{"compound": "α-cristobalite SiO2(101) with 4.9 single silanols per nm²", "system": "reaction O-SnCl* + Sb(SiMe3)3 → O-Sn(Sb(SiMe3)2)* + SiMe3Cl (ligand swap with a co-reactant; following O-H* + SnCl2 → O-SnCl* + HCl; the grafted Sn is bonded to one O and one OH of the surface), 1.63 nm² cell", "method": "r²SCAN+rVV10", "remark": "not checked against measurements", "adsorption energy before reaction (negative if bound) [eV]": -1.16, "reaction energy (from the separated reactants to the separated products) [eV]": -0.35, "reaction energy (from the separated reactants to the adsorbed products, before desorption) [eV]": -0.62, "desorption energy of the gaseous product [eV]": 0.27}
{"compound": "HfZrO4", "space_group": "Pc", "system": "W on Hf's site next to a vacancy of Hf, polar orthorhombic phase, Hf and Zr in alternate (001) planes, charge -3, spin 1/2, about C1 symmetry, nucleus: Zr with 7 O at 2.04 to 2.27 Å, 3.49 Å from the atom with the most spin", "method": "HSE06", "remark": "hardly checked against measurements for such a metal; the isotropic part lacks core polarization", "axial ⁹¹Zr hyperfine coupling b (A∥ = a + 2b) [MHz]": 0.30}
{"compound": "6-coordinate surface site on α-AlF3(01-12)", "system": "ligand transfer F* + NbCl5 → Cl* + NbFCl4, which hands Cl to a top Al atom (originally bonded to 6 F), 1.92 nm^2 surface supercell", "method": "ωB97M-V//r²SCAN+rVV10", "remark": "not checked against measurements", "adsorption energy before reaction (negative if bound) [eV]": -1.82, "reaction energy (from the separated reactants to the separated products) [eV]": 0.03, "reaction energy (from the separated reactants to the adsorbed products, before desorption) [eV]": -1.65, "desorption energy of the gaseous product [eV]": 1.68}
{"compound": "amorphous In-Ga mixed oxide with a molar In-to-Ga ratio of 3:1", "system": "O atom (neighbours In at 2.05 Å (which has 5 O), In at 2.06 Å (5 O), In at 2.10 Å (6 O)), defect-free, melt-quenched sample 7, broadened by 1 eV, energy scale aligned to the experimental peak of ZnO", "method": "r²SCAN with half a core hole", "remark": "not checked against measurements; a learned potential made the glass", "peak cross-section of the O K-edge absorption (1st of 3 peaks) [Mb]": 1.05, "peak cross-section of the O K-edge absorption (2nd of 3 peaks) [Mb]": 0.93, "peak cross-section of the O K-edge absorption (3rd of 3 peaks) [Mb]": 0.45}
{"compound": "gaseous SnMe3(CH2SiMe3)", "system": "name: trimethyl(trimethylsilylmethyl)tin", "method": "G0W0@ωB97X-D3(BJ)//ωB97X-D3(BJ)", "remark": "not checked against measurements", "binding energy of occupied level 14 (counted from the highest, with levels of like energy grouped) [eV]": 22.9}
{"compound": "gallium monoarsenide", "space_group": "F-43m, #216", "system": "F_i at the 90° As-core Shockley partial, Burgers vector 1/6⟨112⟩, line along ⟨110⟩, glide plane (111), core structure: glide set, with the double-period reconstruction, one defect per 16.0 Å of line", "method": "r2SCAN", "remark": "this method missed its lab check in Si; includes the potential of a charged line, which depends on the cell", "binding energy to the dislocation (positive if they attract, Fermi level 0.2 eV above the valence band) [eV]": 0.97, "binding energy to the dislocation (positive if they attract, Fermi level 0.82 eV above the valence band) [eV]": 0.97}
{"compound": "hydroxylated monoclinic HfO2(-111), with 2.3 terminal OH and 2.3 bridging OH per nm²", "system": "band of the O-H stretch of hydrogen-bonded OH bonded to two Hf (one mode per cell) at the reacting site after the step O-H* + ZrCl4 → O-ZrCl3* + HCl, 1.3 nm² cell", "method": "r²SCAN+rVV10", "remark": "such values missed their lab check in r2SCAN+rVV10; the product may have lower forms; rough for a hydrogen-bonded group", "anharmonic wavenumber (Morse estimate) [cm-1]": 2765}
{"compound": "amorphous-phase InGaZnO4", "system": "reaction In-O + NH3 → In-NH2 + H-O of one molecule with one In-O bond, one In–O bond (2.12 Å, chosen for a low saddle-point energy), In under attack 6-fold coordinated by O, leaving O shared by 1 Zn and 2 In at 116° and 138° to the bond", "method": "rev-vdW-DF2 on r²SCAN+rVV10 geometries", "remark": "barely checked against measurements; a learned potential made the glass; other bonds change too; probably about 0.2 eV too low, to judge by coupled cluster on molecules; the search is unsure in glasses with a metal; includes the molecule's move from another atom, where it may react more easily", "activation barrier (from the molecule's lowest state beside the bond) [eV]": 0.53}
{"compound": "SiH3OCH(CH3)2 on (131)-oriented C54 TiSi2 with a mixed Si/Ti terminating layer (crystal axes chosen so that a < b < c)", "method": "optB88-vdW//rev-vdW-DF2", "remark": "the same calculation in rev-vdW-DF2 missed its lab check on binding energies; some starts fell apart, so it may be short-lived", "harmonic free energy of adsorption at 10 Pa (200 °C) [eV]": -0.51, "harmonic free energy of adsorption at 10 Pa (300 °C) [eV]": -0.23, "harmonic free energy of adsorption at 10 Pa (400 °C) [eV]": 0.05}
{"compound": "the aqueous cleavage of the Si-O bond of SiF3-OSi(NH2)3 (a cluster model of silicon oxynitride) by H3PO4", "system": "3 further explicit waters, etchant at 1 mol/L, associative path", "method": "ωB97M-V/SMD//B3LYP-D4", "remark": "this method missed its lab check; no saddle was found, so a constrained structure stands in for it", "Gibbs energy of the first transition state relative to the separated reactants (Si-O forms, 25 °C) [kJ/mol]": 5.4}
{"compound": "B diffusion along the Cu(111)/N-terminated TiN(111) coincidence interface", "system": "lattices matched 4:3 by surface cells, in-plane rotation 30°, TiN lattice strained to fit by -2.4% and -2.4%", "method": "RPBE", "remark": "the same calculation in r2SCAN missed its lab check; an idealized interface", "energy of the substitutional B above the most stable state of B there [eV]": 0.55, "energy of the interstitial B above the most stable state of B there [eV]": 0.00}
{"compound": "Mg segregated at the Σ9 (114)[1-10] symmetric tilt grain boundary in fcc Cu", "system": "Cu substitutional site, 3.6 Å off the boundary plane, 1 solute/1.08 nm²", "method": "r2SCAN", "remark": "this method missed its lab check", "segregation energy from a substitutional site in bulk Cu (negative if bound) [eV]": -0.13}
{"compound": "aqueous Si-O scission with H3PO4 as the etching species (Si(OH)2F-OSi(OH)3 cluster for SiO2)", "system": "3 additional explicit water molecules, 1 M etchant, associative mechanism", "method": "PBE0-D3(BJ)/SMD//B3LYP-D4", "remark": "this method missed its lab check", "Gibbs energy barrier at 25 °C (largest rise from the reactants or any minimum reached first) [kJ/mol]": 58.7, "log10 of the Eyring rate per bond in s⁻¹ (25 °C, 1 mol/L of etchant)": 2.5}
{"compound": "pre-reactive complex in the gas-phase reaction of HfF4 with (CH3)3CNH2 forming Hf((CH3)3CNH)F3 and HF", "system": "singlet spin state", "method": "PBE0-D3(BJ)//ωB97X-D3(BJ)", "remark": "not checked against measurements", "enthalpy at 298 K relative to the separated reactants [kJ/mol]": -108.4}
{"compound": "3-atom Ni cluster on θ-TaN(0001) terminated by one monolayer of NH in the next N positions", "system": "adsorbed without reacting with the surface", "method": "r²SCAN+rVV10", "remark": "this method missed its lab check; rests on an intact structure that is metastable against reacting with the surface; the program warned about an electronic state; the slab's magnetism may be an artefact; an idealized termination", "energy of the heaped or upright form less the flat-lying form [eV]": 1.13}
{"compound": "amorphous Ga-Zn mixed oxide with a molar Ga-to-Zn ratio of 1:1", "system": "O atom (bonded to 2 Ga and 1 Zn; 3.50 Å from the defect) at an O vacancy (charge +2; the missing O was bonded to 1 Ga and 3 Zn; nearest metals Ga at 2.1 Å, Zn at 2.2 Å, Zn at 2.3 Å, Zn at 2.4 Å and Zn at 3.7 Å)", "method": "r2SCAN", "remark": "not checked against measurements; a learned potential made the glass; without the cell's charged background, about 0.2 eV higher per unit of positive charge; with the core hole its sign may differ", "initial-state O 1s binding-energy shift (relative to its element's mean in the defect-free film) [eV]": 0.28, "initial-state O 1s binding-energy shift (relative to the same atom without the defect) [eV]": 0.10}